DFT results

HSE06 predicts that GdSH (P4/nmm) (at 4 GPa) has a highest spin moment of any atom of 6.862 Bohr magnetons.